## film of Pd(001) on TiO$_2$(001) (brookite structure)
r2SCAN+rVV10 with HSE06 band edges results
E$_c$ − E$_F$ at the interface: 1.02 eV
lab value: Pd on TiO2: Schottky barrier for electrons 0.67 eV (initial value in air, before hydrogen exposure)

## Mg$_3$La/ZnO(10-10) interface
r2SCAN with HSE06 band edges results
remark: this method failed its lab check
E$_c$ − E$_F$ at the interface: -0.35 eV
E$_F$ − E$_v$ at the interface: 2.85 eV

## film of Ag(111) on SnO$_2$(110) (rutile type)
r2SCAN+rVV10 with HSE06 band edges results
E$_c$ − E$_F$ at the interface: -0.34 eV
lab value: Ag on SnO2: Schottky barrier for electrons 0.65 eV (298 K, photoresponse)

## Fm-3m PrH2(110) on I4/mmm Ba2PbO4(001)
r2SCAN+rVV10 with HSE06 band edges results
remark: this method failed a lab check: a barrier's change between two metals on one substrate; 4f levels left out
E$_c$ − E$_F$ at the interface: -0.13 eV
E$_F$ − E$_v$ at the interface: 2.54 eV

## MgEr on β-Ga2O3(100)
r2SCAN with HSE06 band edges results
remark: this method failed its lab check; 4f levels left out
E$_c$ − E$_F$ at the interface: 0.06 eV
E$_F$ − E$_v$ at the interface: 4.13 eV

## LaSe/c-BN(110) interface
r2SCAN with HSE06 band edges results
remark: this method failed its lab check
E$_c$ − E$_F$ at the interface: 2.08 eV
E$_F$ − E$_v$ at the interface: 3.70 eV

## CrB/Si(111) interface
r2SCAN with HSE06 band edges results
remark: this method failed its lab check
E$_c$ − E$_F$ at the interface: 0.57 eV
E$_F$ − E$_v$ at the interface: 0.55 eV

## film of Fe(110) on Li$_3$PO$_4$(110) (lithiophosphate type)
r2SCAN+rVV10 with HSE06 band edges results
E$_c$ − E$_F$ at the interface: 4.07 eV

## hexagonal Ti$_3$Al(20-21)/monoclinic Ca$_3$V$_2$O$_8$(11-2) contact
r2SCAN+rVV10 with HSE06 band edges results
remark: this method failed a lab check: a barrier's change between two metals on one substrate
E$_c$ − E$_F$ at the interface: 0.52 eV
E$_F$ − E$_v$ at the interface: 4.48 eV

## film of Cu(111) on HfO$_2$(001) (baddeleyite structure)
r2SCAN+rVV10 with HSE06 band edges results
E$_c$ − E$_F$ at the interface: 1.74 eV

## PtSn$_4$/ZnTe(110) interface
r2SCAN with HSE06 band edges results
remark: this method failed its lab check
E$_c$ − E$_F$ at the interface: 1.17 eV
E$_F$ − E$_v$ at the interface: 0.79 eV

## ScSi/GaAs(001) interface
r2SCAN with HSE06 band edges results
remark: this method failed a lab check: a barrier's change between two contacts on one III–V crystal; this method failed a lab check: a barrier's change between two nitrides or other such compounds on Si or Ge
E$_c$ − E$_F$ at the interface: 0.34 eV
E$_F$ − E$_v$ at the interface: 0.88 eV

## MoPt$_2$Si$_3$/Si(110) interface
r2SCAN with HSE06 band edges results
remark: this method failed its lab check
E$_c$ − E$_F$ at the interface: 0.76 eV
E$_F$ − E$_v$ at the interface: 0.36 eV

## Pt$_2$Si/Si(111) interface, with segregated Mg
r2SCAN with HSE06 band edges results
remark: this method failed its lab check
E$_c$ − E$_F$ at the interface: 0.48 eV
E$_F$ − E$_v$ at the interface: 0.64 eV

## Hf$_4$CuSi$_4$/BP(001) interface
r2SCAN with HSE06 band edges results
remark: this method failed its lab check
E$_c$ − E$_F$ at the interface: 0.83 eV
E$_F$ − E$_v$ at the interface: 1.12 eV

## TiN(001) on Sc2Si2O7(110) (thortveitite structure)
r2SCAN+rVV10 with HSE06 band edges results
E$_c$ − E$_F$ at the interface: 1.40 eV

## cubic YB$_{12}$(100)/monoclinic Ca$_3$WO$_6$(010) contact
r2SCAN+rVV10 with HSE06 band edges results
remark: this method failed a lab check: a barrier's change between two metals on one substrate
E$_c$ − E$_F$ at the interface: 0.35 eV
E$_F$ − E$_v$ at the interface: 4.27 eV

## Mo$_2$C/SiGe(110) interface
r2SCAN with HSE06 band edges results
remark: this method failed its lab check
E$_c$ − E$_F$ at the interface: 0.65 eV
E$_F$ − E$_v$ at the interface: 0.38 eV

## Ti$_3$Cu$_4$/ZnS(110) interface
r2SCAN with HSE06 band edges results
remark: this method failed its lab check
E$_c$ − E$_F$ at the interface: 0.47 eV
E$_F$ − E$_v$ at the interface: 2.89 eV

## film of Pt(001) on KCl(110) (rock salt type)
r2SCAN+rVV10 with HSE06 band edges results
E$_c$ − E$_F$ at the interface: 3.16 eV

## VPd$_3$/AlGaSb$_2$(001) interface
r2SCAN with HSE06 band edges results
remark: this method failed its lab check
E$_c$ − E$_F$ at the interface: 0.44 eV
E$_F$ − E$_v$ at the interface: 0.41 eV

## RuSb/4H-SiC(0001) interface
r2SCAN with HSE06 band edges results
remark: this method failed its lab check
E$_c$ − E$_F$ at the interface: 1.04 eV
E$_F$ − E$_v$ at the interface: 2.10 eV

## Cmcm NbB(001) on P63/mmc MoSe2(0001)
r2SCAN+rVV10 with HSE06 band edges results
remark: this method failed a lab check: a barrier's change between two metals on one substrate
E$_c$ − E$_F$ at the interface: 0.39 eV
E$_F$ − E$_v$ at the interface: 1.01 eV

## Gd on 4H-SiC(0001)
r2SCAN with HSE06 band edges results
remark: this method failed its lab check; 4f levels left out
E$_c$ − E$_F$ at the interface: 1.18 eV
E$_F$ − E$_v$ at the interface: 1.96 eV